Simulation summary

AK13 run on PbZrO3 [Amm2], +0.75% uniaxial strain along [001] finished: calculated band gap E_g = 3.9 eV
DD-PBE0 run on triclinic C₁₆H₁₂O₂Se₉ [P1̄, no. 2], using the C₁₆H₁₂O₂S₉ cell parameters finished: calculated band gap E_g = 2.1 eV
HSE06 run on Y6In3O2 [I4/mmm], +0.8% biaxial strain in the (001) plane finished: calculated band gap E_g = 0.0 eV
HSE06 run on orthorhombic beryllium copper tin selenide (BeCu₂SnSe₄) [Fmm2, no. 42] (remark: doubtful) finished: calculated band gap E_g = 0.6 eV